## hexagonal CaAlO4B in P6_3
r2SCAN results
formation energy: -3.04 eV per atom

## monoclinic Si3O2F6 in C2/c
HSE06 results
formation energy: -2.99 eV per atom

## TaWB in Ima2
PBEsol results
formation energy: -0.47 eV per atom

## ScHfN2 in P4/mmm, no spin
r2SCAN results
formation energy: -2.08 eV per atom

## Pt2TiO6 in P42/mnm
r2SCAN+U results
formation energy: -1.58 eV per atom

## monoclinic Ta2Mg5CaO2N6 in Pm
r2SCAN results
formation energy: -1.65 eV per atom

## CuBe2O3 in P42/mmc
r2SCAN+U results
formation energy: -2.28 eV per atom

## LiCu2Sn in Fm-3m
r2SCAN results
formation energy: -0.14 eV per atom

## cubic Gd3O3N in I4_132
r2SCAN results
formation energy: -3.02 eV per atom

## orthorhombic Cu3AgO2 in Cmce
r2SCAN+U results
formation energy: -0.49 eV per atom

## hexagonal WSi2N4 in P6_3/mmc
r2SCAN results
formation energy: -1.08 eV per atom

## hexagonal LaP in P6_3/mmc
r2SCAN results
formation energy: -1.79 eV per atom
measured: LaP (NaCl type, Fm-3m): formation enthalpy -72.2 kcal/mol